Simulation summary

Task: estimate the DFT-PBEsol result for MgZn4SeTe4 (space group Imm2) (on the lattice of CdZn4SeTe4) (remark: doubtful).
Answer: static dielectric constant κ 10.7